Calculations on Al5W2 (1 0 0) (P4/mbm) (slab thickness = 13.7 Å) with GGA-PBEsol yield a surface energy γ of 2.27 J/m2. With HSE06, we obtain for SiSn (0 0 1) (P4322) (11.9 Å slab, dangling bonds saturated with H) a conduction band minimum below the vacuum level of 3.55 eV. Calculations on a (1 0 0)-oriented surface of cadmium stannate (Cd2SnO4) (C2/m) (slab thickness = 10.0 Å) with HISS+SOC (remark: doubtful: it includes the strain energy of another functional's geometry) yield a surface energy γ of 0.64 J/m2. Calculations on a neutral Sb-on-Ni antisite (site 1 of 3) in Ni6Sb (P4/mmm) (28-atom cell, Sb-rich) with r²SCAN yield a formation energy E_f of 0.38 eV. With LDA, we obtain for CuNiSc (1 1 0) (I4mm) (slab thickness = 11.3 Å) a workfunction of 3.87 eV. Calculations on At2Bi3LiO4 (1 1 0) (Amm2) (slab thickness = 5.9 Å) with HSE06 yield an E_vac − E_VBM of 5.17 eV. Calculations on a neutral tin monovacancy (V_Sn) (site 4 of 4) in Ge3Sn2 (Cm) (Sn-rich limit, 30-atom supercell) with r2SCAN+D3(BJ) yield a formation energy E_f of 2.82 eV. Calculations on a neutral selenium antisite on the tellurium site (Se_Te) in GeSeSnTe (Pm) (32-atom supercell, elemental reference states) with HSE06 (remark: doubtful: it includes the strain energy of another functional's geometry) yield a formation energy E_f of -0.29 eV. Calculations on the (010) surface of PtPd5Cu6 (Cmmm) (12.6 Å film) with HSE06 (remark: doubtful: it includes the strain energy of another functional's geometry) yield a surface energy γ of 1.42 J/m2. With HSE06, we obtain for a (010) film of MnPdTe4 (about 8 Å thick ({11-20} on the underlying hexagonal axes), with Cd for the outermost Mn) (remark: doubtful) a spin polarization near EF of 26.82 %. Calculations on As2BaGe (I-42d) with GGA-PBEsol yield an E_f of -0.56 eV atom⁻¹. With PBEsol+DMFT, we obtain for TiCrAs (P-62m) a largest persistent d-electron local moment in the paramagnet of 0.329 Bohr magnetons and a largest instantaneous d-shell magnetic moment of 1.984 Bohr magnetons. Calculations on Ir substituting for Si in orthorhombic SiS2 (Ibam) (1 in 16) with r²SCAN (remark: doubtful: it includes the strain energy of another functional's geometry) yield a ΔE_sub of 3.34 eV. With HSE06, we obtain for a neutral palladium antisite on the aluminum site (Pd_Al) in AlNiPdRh (F-43m) (32-atom supercell, elemental reference states) (remark: doubtful: it includes the strain energy of another functional's geometry) a formation energy E_f of 0.20 eV. With GGA-PBEsol, we obtain for a neutral Ga vacancy (site 1 of 3) in Ga3BN3P (P3m1) (32-atom cell, from the pure elements) a formation energy E_f of 5.90 eV. Calculations on a two-dimensional structure of GaInS3 (Cmc21) (1 layer thick) with r2SCAN+D3(BJ) yield an E_vac − E_VBM of 7.10 eV. With SevenNet-l3i5 (machine-learned potential), we obtain for a selenium atom occupying an arsenic lattice site (Se_As) in AsP3 (R3m) (substitution level 1/16) (remark: doubtful: it includes the strain energy of another functional's geometry) a ΔE_sub of 0.18 eV. Calculations on the neutral gold self-interstitial (Au_i) in Au4Hf2Sn4Zr (I-42m) (33-atom supercell, elemental reference states) with GGA-PBEsol yield a formation energy E_f of 0.38 eV. Calculations on Cu3MgZn2 (10-10) (P63/mmc) (slab thickness = 3.6 Å) with GGA-PBEsol yield a surface energy γ of 1.50 J/m2. With GGA-PBEsol, we obtain for Ag substituting for Si in CsCl-type RuSi (Pm-3m) (1 in 16) a near-Fermi-level density of states (DOS, window half-width ≈ 0.4 eV) of 0.251 states/eV per atom. With MS1, we obtain for a phosphorus atom occupying an oxygen lattice site (P_O) (next to 2 Ru) in Ca2O7Ru2 (I41/amd) (substitution level 1/28) (remark: doubtful: it includes the strain energy of another functional's geometry) a ΔE_sub of 4.40 eV. With r²SCAN, we obtain for a neutral Co vacancy in HfCo2Ga (P63/mmc) (32-atom cell) (remark: doubtful: the cells may be in different spin or electronic states, so their differences needn't come from the stated change) a near-Fermi-level density of states (DOS, window half-width ≈ 0.4 eV) of 0.733 states/eV per atom and a total spin moment ms of the cell of 11.37 Bohr magnetons. Calculations on a neutral oxygen interstitial defect (O_i) in B2GaP3 (Cm) (24-atom supercell, elemental reference states) with LDA (remark: doubtful: it includes the strain energy of another functional's geometry) yield a formation energy E_f of -2.45 eV. Calculations on Cu2Ge2U (1 0 0) (I4/mmm) (slab thickness = 4.0 Å) with PBEsol+SOC yield a surface energy γ of 1.64 J/m2.